Compound, Symmetry, Case, Functional, Result
Pd₃Pt₂AuIn₆, Immm, -, optPBE-vdW, electronic DOS in a window of about ±0.4 eV centered on the Fermi energy 0.347 states/eV per atom
ZrTaSn₂S₄Se₄, C2/m, -, EV93, electronic DOS in a window of about ±0.4 eV centered on the Fermi energy 0.235 states/eV per atom
V₂Ru₃Zn, P4/mmm, -, DFT-PBEsol, electronic DOS in a window of about ±0.4 eV centered on the Fermi energy 0.711 states/eV per atom
Ti₂WMoS₂Se₆, Pmm2, -2% biaxial strain in the (010) plane, v2-sregTM, electronic DOS in a window of about ±0.4 eV centered on the Fermi energy 0.530 states/eV per atom
Ta8Ni3C, P422, -, DFT (LDA), electronic DOS in a window of about ±0.4 eV centered on the Fermi energy 0.805 states/eV per atom
B2 PdCu, Pm-3m, -, DFT-r2SCAN, electronic DOS in a window of about ±0.4 eV centered on the Fermi energy 1.055 states/eV per atom; modulus of rigidity (Hill average) 50.24 GPa; Young's modulus (Voigt–Reuss–Hill average) 137.5 GPa; elastic constant C11 196.9 GPa; elastic constant C12 162.2 GPa; elastic constant C44 98.73 GPa
In2CuGa3O6, C2/m, "+3% biaxial strain in the (001) plane, other dimensions held", DFT-HSE06, electronic DOS in a window of about ±0.4 eV centered on the Fermi energy 0.152 states/eV per atom; elastic strain energy 20.95 meV/atom; average in-plane stress (tensile positive) 8.367 GPa
CsCl-type PdAl, -, -, DFT-PBEsol, electronic DOS in a window of about ±0.4 eV centered on the Fermi energy 0.322 states/eV per atom